compound & space group & case & method & result \\
\hline
Ga$_{4}$AlPAs$_{4}$ & R3m & biaxially strained by +1% in the (0001) plane & SevenNet-0+D3(BJ) (machine-learned potential) & energy relative to the unstrained cell 1.727 meV/atom; mean in-plane stress, positive in tension 1.236 GPa \\
Si5Ge3Sn2 & R3m & +1.5% biaxial strain in the (0001) plane & PET-OMat-S (machine-learned potential) & energy relative to the unstrained cell 4.664 meV/atom; mean in-plane stress, positive in tension 2.008 GPa \\
TiSnS$_{4}$ & Imma & +1.5% biaxial (100) strain at constant perpendicular cell length & PET-OMAD-S (machine-learned potential) & energy relative to the unstrained cell 2.867 meV/atom; mean in-plane stress, positive in tension 1.409 GPa \\
In$_{3}$GaO$_{6}$ & R3 & biaxially strained by +1.6% in the (10$\bar{1}$0) plane & PBEsol & energy relative to the unstrained cell 4.488 meV/atom; mean in-plane stress, positive in tension 3.980 GPa \\
LaMn$_{2}$Si$_{2}$ & I4/mmm & biaxially strained by +3% in the (001) plane & PET-OMat-S (machine-learned potential) & energy relative to the unstrained cell 13.82 meV/atom; mean in-plane stress, positive in tension 4.071 GPa \\
GeBi$_{2}$Sb$_{2}$Se$_{7}$ & P3m1 & biaxially strained by +1% in the (0001) plane & LDA & energy relative to the unstrained cell 1.549 meV/atom; mean in-plane stress, positive in tension 0.976 GPa \\
MnCoNi$_{6}$ & P4/mmm & uniaxial strain ε = -3% along [001] & MEAM (force field) & energy relative to the unstrained cell 4.436 meV/atom; uniaxial stress, positive in tension -4.149 GPa \\
Sr$_{2}$ZrTiO$_{6}$ & I4/m & [100]–[001] shear strain: +1.8% & rigid-ion Morse (force field) & energy relative to the unstrained cell 1.191 meV/atom; shear stress 1.655 GPa \\
Au$_{3}$Ag$_{5}$ & Pm & uniaxial strain ε = -1% along [100] & EAM (force field) & energy relative to the unstrained cell 0.382 meV/atom; uniaxial stress, positive in tension -0.718 GPa \\
In$_{3}$GaPSb$_{3}$ & Pmm2 & uniaxial strain ε = +1.2% along [001] & PBE & energy relative to the unstrained cell 0.586 meV/atom; uniaxial stress, positive in tension 0.505 GPa \\
w-BN & P63mc & +1.5% biaxial strain in the (10-10) plane & LDA & energy relative to the unstrained cell 8.348 meV/atom; mean in-plane stress, positive in tension 15.02 GPa \\
YTaAg$_{3}$Ga$_{3}$ & P$\bar{4}$m2 & biaxially strained by +1% in the (110) plane & PBEsol & energy relative to the unstrained cell 1.819 meV/atom; mean in-plane stress, positive in tension 1.625 GPa \\
hcp Ni & - & uniaxially strained by +1.6% along [1$\bar{1}$00], zero transverse strain & MEAM (force field) & energy relative to the unstrained cell 2.782 meV/atom; uniaxial stress, positive in tension 4.983 GPa \\
α-CaAlF$_{5}$ & - & [001]–[010] shear strain: +4.5% & SevenNet-0 (machine-learned potential) & energy relative to the unstrained cell 4.412 meV/atom; shear stress 2.308 GPa \\
InGaSb$_{2}$ & P3m1 & [1$\bar{1}$00]–[0001] shear strain: +5.4% & SevenNet-l3i5 (machine-learned potential) & energy relative to the unstrained cell 3.689 meV/atom; shear stress 0.659 GPa \\
2H-SnS$_{2}$ & P$\bar{3}$m1 & -3.6% biaxial (0001) strain at constant perpendicular cell length & PET-OMat-S+D3(BJ) (machine-learned potential) & energy relative to the unstrained cell 34.27 meV/atom; mean in-plane stress, positive in tension -7.187 GPa \\